First-principles data

Task: estimate the r2SCAN+rVV10 result for Hf3O30Pb10Sn7 (R3, #146).
Answer: atomic volume 16 Å³ per atom

Q: What does DFT-r2SCAN give for YTaB4 (P6/mmm)?
A: The net magnetic moment μ is 0.0 μ_B/atom.

Task: estimate the r2SCAN+U result for Cu2LuO4 (I41/a, #88).
Answer: heat of formation -1.9 eV atom⁻¹

Task: estimate the r2SCAN+U result for the (1 1 1) surface of δ-GeMn2O4.
Answer: surface energy 1.0 J m-2